Compound	Space group	Functional	Result
Hf6RuBi2	P-62m	DFT-r2SCAN	mean net atomic charge of Hf from Bader analysis 0.98 e; mean net atomic charge of Ru from Bader analysis -2.56 e; mean net atomic charge of Bi from Bader analysis -1.66 e
Al$_2$GaSc$_3$	P4/mmm	DFT-r2SCAN	mean net atomic charge of Sc from Bader analysis 1.31 e; mean net atomic charge of Ga from Bader analysis -1.42 e; mean net atomic charge of Al from Bader analysis -1.25 e
Zn$_6$Ca$_2$Ba	P6/mmm	DFT-r2SCAN	mean net atomic charge of Ba from Bader analysis 1.12 e; mean net atomic charge of Ca from Bader analysis 1.40 e; mean net atomic charge of Zn from Bader analysis -0.65 e
TiCrLaCaO$_6$	Pc	r²SCAN+U	mean net atomic charge of Ca from Bader analysis 1.61 e; mean net atomic charge of La from Bader analysis 2.15 e; mean net atomic charge of Cr from Bader analysis 1.88 e; mean net atomic charge of Ti from Bader analysis 2.36 e; mean net atomic charge of O from Bader analysis -1.33 e
CdLiF$_3$	P6$_3$22	DFT-r2SCAN	mean net atomic charge of Li from Bader analysis 0.91 e; mean net atomic charge of Cd from Bader analysis 1.51 e; mean net atomic charge of F from Bader analysis -0.81 e
NiRu2Ir2	C2/c	DFT-r2SCAN	mean net atomic charge of Ni from Bader analysis 0.21 e; mean net atomic charge of Ru from Bader analysis 0.19 e; mean net atomic charge of Ir from Bader analysis -0.30 e
Sn$_4$ZnPt$_{15}$	P4/mmm	DFT-r2SCAN	mean net atomic charge of Pt from Bader analysis -0.38 e; mean net atomic charge of Zn from Bader analysis 0.78 e; mean net atomic charge of Sn from Bader analysis 1.25 e
NpBa$_2$LiO$_6$	C2/m	DFT-r2SCAN	mean net atomic charge of Li from Bader analysis 0.91 e; mean net atomic charge of Ba from Bader analysis 1.62 e; mean net atomic charge of Np from Bader analysis 2.82 e; mean net atomic charge of O from Bader analysis -1.16 e
RbBaRhH6	F-43m	DFT-r2SCAN	mean net atomic charge of Rb from Bader analysis 0.78 e; mean net atomic charge of Ba from Bader analysis 1.54 e; mean net atomic charge of Rh from Bader analysis 0.14 e; mean net atomic charge of H from Bader analysis -0.41 e
AlZnHf$_4$	C2/m	DFT-r2SCAN	mean net atomic charge of Zn from Bader analysis -1.11 e; mean net atomic charge of Al from Bader analysis -1.02 e
Zn$_2$CuBa$_2$	C2/m	DFT-r2SCAN	mean net atomic charge of Ba from Bader analysis 1.09 e; mean net atomic charge of Cu from Bader analysis -0.73 e; mean net atomic charge of Zn from Bader analysis -0.73 e
NpInCsSe$_3$	P2$_1$/m	r²SCAN+rVV10	mean net atomic charge of Cs from Bader analysis 0.80 e; mean net atomic charge of In from Bader analysis 0.62 e; mean net atomic charge of Np from Bader analysis 1.82 e; mean net atomic charge of Se from Bader analysis -1.08 e
HfCu$_2$TeSe$_2$	C2/m	DFT-r2SCAN	mean net atomic charge of Cu from Bader analysis 0.27 e; mean net atomic charge of Hf from Bader analysis 1.90 e; mean net atomic charge of Te from Bader analysis -0.68 e; mean net atomic charge of Se from Bader analysis -0.88 e
NbMoC	Fdd2	DFT-r2SCAN	mean net atomic charge of Nb from Bader analysis 1.11 e; mean net atomic charge of Mo from Bader analysis 0.63 e; mean net atomic charge of C from Bader analysis -1.74 e
ZnGeF$_6$	Fm$\bar{3}$m	DFT-r2SCAN	mean net atomic charge of Zn from Bader analysis 1.61 e; mean net atomic charge of Ge from Bader analysis 2.85 e; mean net atomic charge of F from Bader analysis -0.74 e
HfMg	Pmmn	DFT-r2SCAN	mean net atomic charge of Hf from Bader analysis -0.82 e
ScZr2Ru2	Cmcm	DFT-r2SCAN	mean net atomic charge of Sc from Bader analysis 1.50 e; mean net atomic charge of Zr from Bader analysis 1.00 e; mean net atomic charge of Ru from Bader analysis -1.75 e
CaLiSbCl$_6$	P$\bar{3}$1c	r²SCAN+rVV10	mean net atomic charge of Li from Bader analysis 0.91 e; mean net atomic charge of Ca from Bader analysis 1.60 e; mean net atomic charge of Sb from Bader analysis 1.75 e; mean net atomic charge of Cl from Bader analysis -0.71 e
Sr2Pt4AuAs3	P-4m2	DFT-r2SCAN	mean net atomic charge of Sr from Bader analysis 1.46 e; mean net atomic charge of Pt from Bader analysis -0.64 e; mean net atomic charge of Au from Bader analysis -0.34 e; mean net atomic charge of As from Bader analysis -0.01 e
AlAuAg	Cmcm	DFT-r2SCAN	mean net atomic charge of Ag from Bader analysis -0.13 e; mean net atomic charge of Au from Bader analysis -1.67 e; mean net atomic charge of Al from Bader analysis 1.81 e
Rh$_2$MgSe$_4$	Fd$\bar{3}$m	DFT-r2SCAN	mean net atomic charge of Mg from Bader analysis 1.63 e; mean net atomic charge of Rh from Bader analysis 0.40 e; mean net atomic charge of Se from Bader analysis -0.61 e
PtNa$_6$F$_{12}$	P$\bar{1}$	DFT-r2SCAN	mean net atomic charge of Na from Bader analysis 0.91 e; mean net atomic charge of Pt from Bader analysis 2.02 e; mean net atomic charge of F from Bader analysis -0.62 e
AuRb$_3$H$_6$	I4/mmm	DFT-r2SCAN	mean net atomic charge of Rb from Bader analysis 0.80 e; mean net atomic charge of Au from Bader analysis 0.07 e; mean net atomic charge of H from Bader analysis -0.41 e
Na2CoMn2S6	C2/m	DFT-r2SCAN	mean net atomic charge of Na from Bader analysis 0.86 e; mean net atomic charge of Co from Bader analysis 0.87 e; mean net atomic charge of Mn from Bader analysis 1.36 e; mean net atomic charge of S from Bader analysis -0.88 e
TiPd$_2$Te$_6$	C2/m	r²SCAN+rVV10	mean net atomic charge of Pd from Bader analysis -0.14 e; mean net atomic charge of Ti from Bader analysis 1.51 e; mean net atomic charge of Te from Bader analysis -0.20 e
AgSr$_5$O$_6$	C2/m	DFT-r2SCAN	mean net atomic charge of Ag from Bader analysis 0.72 e; mean net atomic charge of Sr from Bader analysis 1.54 e; mean net atomic charge of O from Bader analysis -1.40 e
PuRbGe$_2$Cl$_8$	P$\bar{1}$	r²SCAN+U	mean net atomic charge of Rb from Bader analysis 0.89 e; mean net atomic charge of Pu from Bader analysis 2.08 e; mean net atomic charge of Ge from Bader analysis 1.19 e; mean net atomic charge of Cl from Bader analysis -0.67 e
W$_7$Ta	P4/mmm	DFT-r2SCAN	mean net atomic charge of Ta from Bader analysis 0.81 e; mean net atomic charge of W from Bader analysis -0.12 e
PdFe$_2$KI$_8$	P$\bar{1}$	r²SCAN+U+rVV10	mean net atomic charge of K from Bader analysis 0.85 e; mean net atomic charge of Fe from Bader analysis 1.02 e; mean net atomic charge of Pd from Bader analysis 0.31 e; mean net atomic charge of I from Bader analysis -0.40 e
In$_2$TaTi	P4/mmm	DFT-r2SCAN	mean net atomic charge of Ti from Bader analysis 0.82 e; mean net atomic charge of Ta from Bader analysis 0.35 e; mean net atomic charge of In from Bader analysis -0.58 e
Cu$_2$Li$_2$CsBr$_6$	C2/m	r²SCAN+U+rVV10	mean net atomic charge of Cs from Bader analysis 0.84 e; mean net atomic charge of Li from Bader analysis 0.91 e; mean net atomic charge of Cu from Bader analysis 0.65 e; mean net atomic charge of Br from Bader analysis -0.66 e
Na$_4$SeS	P4/mmm	DFT-r2SCAN	mean net atomic charge of Na from Bader analysis 0.83 e; mean net atomic charge of Se from Bader analysis -1.65 e; mean net atomic charge of S from Bader analysis -1.67 e